Simulation summary

Task: estimate the DFT (PBE) result for the (100) surface of AuPS4 [I-4] (13.1 Å film).
Answer: E<sub>surf</sub> -0.3 J/m^2